{"formula": "HfGeTe", "sg": "P4/nmm", "xc": "HSE06 with spin–orbit coupling", "intrinsic Seebeck coefficient at room temperature with DOS scattering [uV/K]": 6, "intrinsic Seebeck coefficient at 600 K with DOS scattering [uV/K]": 11}
{"formula": "Sr2CdUO6", "sg": "P21/c", "xc": "r²SCAN with spin–orbit coupling", "intrinsic Seebeck coefficient at 900 K with DOS scattering [uV/K]": 1092}
{"formula": "BCuHg₂Se₄", "sg": "I4̄", "xc": "HSE06 with spin–orbit coupling", "intrinsic Seebeck coefficient at room temperature with DOS scattering [uV/K]": -1061, "intrinsic Seebeck coefficient at 600 K with DOS scattering [uV/K]": -521, "intrinsic Seebeck coefficient at 900 K with DOS scattering [uV/K]": -333}
{"formula": "ordered Sn₀.₅Si₀.₅Se₂", "sg": "P4̄2c", "xc": "HSE06 with spin–orbit coupling", "intrinsic Seebeck coefficient at 600 K with DOS scattering [uV/K]": -969}
{"formula": "KSmTe2", "sg": "R-3m", "xc": "HSE06", "intrinsic Seebeck coefficient at 900 K with DOS scattering [uV/K]": 6}
{"formula": "As₂Rb₂Sn", "sg": "Ibam", "xc": "HSE06 with spin–orbit coupling", "intrinsic Seebeck coefficient at 900 K with DOS scattering [uV/K]": -883}
{"formula": "GeNb₂O₆", "sg": "C2/c", "xc": "r²SCAN with spin–orbit coupling", "intrinsic Seebeck coefficient at 900 K with DOS scattering [uV/K]": 512}
{"formula": "HoSe₂Tl", "sg": "R3̄m", "xc": "HSE06", "intrinsic Seebeck coefficient at 900 K with DOS scattering [uV/K]": 912}
{"formula": "Al₃Fe", "sg": "P4₂/mnm", "xc": "HSE06 with spin–orbit coupling", "intrinsic Seebeck coefficient at room temperature with DOS scattering [uV/K]": 687, "intrinsic Seebeck coefficient at 600 K with DOS scattering [uV/K]": 446, "intrinsic Seebeck coefficient at 900 K with DOS scattering [uV/K]": 338}
{"formula": "GaO₆SbTi", "sg": "P4₂nm", "xc": "r²SCAN with spin–orbit coupling", "intrinsic Seebeck coefficient at 900 K with DOS scattering [uV/K]": -282}
{"formula": "C₂WY", "sg": "Pnma", "xc": "r²SCAN with spin–orbit coupling", "remark": "The undoped crystal's own electrons and holes change the coefficient by 10 μV/K or more up to 10²¹ per cm³ at 300 K, up to 10²¹ at 600 K and up to 10²¹ at 900 K, and the second set's often at heavier doping and lower temperature too. Those values, of which some even have their sign reversed, hang on the overlap, and on giving electrons and holes the same relaxation time. r2SCAN can close a real gap. HSE06 gives these bands no gap", "intrinsic Seebeck coefficient at 600 K with DOS scattering [uV/K]": 15, "intrinsic Seebeck coefficient at 900 K with DOS scattering [uV/K]": 12}
{"formula": "BaLaAuTeSe2", "sg": "Cmcm", "xc": "r²SCAN with spin–orbit coupling", "intrinsic Seebeck coefficient at 600 K with DOS scattering [uV/K]": 275}